DFT results

## Ni2O7Y2 (space group #227)
Boltzmann equation in r2SCAN+U results
relative contribution of phonon coherences to the lattice thermal conductivity at 300 K (BTE, r2SCAN+U): 5.48 %
lattice thermal conductivity anisotropy κ_max/κ_min at 300 K (r2SCAN+U, BTE): 1.00
κ_lat along the lowest-conductivity axis (T = 300 K, BTE, r²SCAN+U): 10.76 W/(m K)
mean relative phonon linewidth at 300 K (r2SCAN+U): 1.5 %
κ_l,avg at T = 300 K from r²SCAN+U: 10.76 W/(m K)